First-principles data

Formula  Space group  Case  Functional  Calculated Eg [eV]  experiment
Cu2Ag3Sn  Cmmm  -  HSE06  0.00  -
Ba2SrUO6  Fm-3m  -  r2SCAN0  5.26  -
ZrS3  Cmcm  at 1.5 GPa  HSE06+D3  1.78  ZrS3 (ZrSe3 type, P21/m) at ambient pressure: optical gap = 2.2 eV (optical absorption)
VPtS4  Cm  parallel spins  r2SCAN+D3(BJ)  0.45  -
B3 BeS  -  -2% equibiaxial strain in (001)  RS-DDH  4.13  unstrained BeS (F-43m): band gap = 5.5 eV
C13H12N2O2  P-1  -  HSE06+D3  3.59  -
ordered Ba0.75Sr0.25O  Cmmm  -  HSE06  3.39  -
TiNi5As  P4/mmm  -  r2SCAN  0.00  -
InGa2Sc3N6  Amm2  -  r2SCAN  0.72  -
Na2TaBiSe6  R-3  -  sX-LDA  0.00  -
Fe5Pt4Ni  Pmmm  +3.6% equibiaxial strain in (001)  PBEsol+DMFT  0.00  -
PbH4  I-43m  -  rev-vdW-DF2  4.33  -
Al6N3P2As  Pmm2  -  TPSS  0.00  -
ZnAs2Te  R3m  -  HSE06+D3(BJ)  0.90  -
Sc7Pd2Te2  Imm2  constrained to the Sc7Ni2Te2 lattice  r2SCAN  0.00  -
Ba2SrS3  P-3m1  -  r2SCAN50  5.58  -